When LaY2Pt9 (R-3m, No. 166) is calculated with r²SCAN, the crystal density is 15.40 g/cm^3, the energy above the convex hull of competing phases is 13 meV atom⁻¹, the cohesive energy (E_coh) is 6.31 eV atom⁻¹ and the density of states at the Fermi level is 0.76 per eV per atom.
When LiMgF3 (R3c) is calculated with r²SCAN, the K_0 is 83 GPa.
When YAg8Al7O16 (P-3m1, No. 164) is calculated with r²SCANh, the computed band gap is 2.62 eV.
When Cs8Cu16ZrV7Se32 (P1, No. 1) is calculated with r²SCAN+rVV10, the shear modulus G is 9 GPa and the Young's modulus E is 23 GPa.
When a (1 1 6)-oriented surface of LaNb2Ge2 (I4/mmm, No. 139) is calculated with r²SCAN, the workfunction is 3.69 eV.
When a (1 0 0)-oriented surface of Cu2HgSnTe2Se2 (C2, No. 5) is calculated with RPBE (remark: relaxed again to a volume 10% larger than its try's), the hydrogen adsorption energy calculated with the RPBE functional is 0.75 eV.
When CsAg2BiS3 (P21/c) is calculated with HSE06, the computed min. direct gap is 1.82 eV.
When Ho4BiS2 (Cmcm, No. 63) is calculated with r²SCAN, the K_0 is 83 GPa.
When Sb vacancy in In4Sb3As (P-43m) is calculated with a hydrogen-like model (on r²SCAN+rVV10's band mass) (remark: a hydrogen-like estimate), the depth of the deepest anion vacancy level from the nearest band edge (HSE06) is 0.00 eV and the HSE06 donor ionization energy is 0.00 eV.
We ran r²SCAN+U on Ba2CrWO6 (I4/mmm, No. 139) and found that its K_0 is 172 GPa.
We ran r²SCAN+rVV10 on SrZrO3 (Pnma) and found that its net spin moment is 0.00 μ_B/atom.
We ran r²SCANh on Sr24Ge7O36(CO4) (I-4m2, No. 119) and found that its computed E_gap with SO coupling is 4.53 eV, its crystal density is 5.20 g/cm^3 and its energy above the convex hull of competing phases is 38 meV atom⁻¹.
We ran r²SCAN on a (1 2 1)-oriented surface of Fe4Co (I4/m, No. 87) and found that its surface energy per unit area is 2.63 J/m2.
When Sb4Se2S (R-3m) is calculated with r²SCAN+D4, the formation enthalpy is -0.18 eV atom⁻¹.
When La5Pb2Sb (Pbam, No. 55) is calculated with r²SCAN+rVV10, the net spin moment is 0.19 μ_B/atom.
We ran r²SCAN on Sr2BN2I (P21/m) and found that its shear modulus G is 15 GPa and its Young's modulus E is 40 GPa.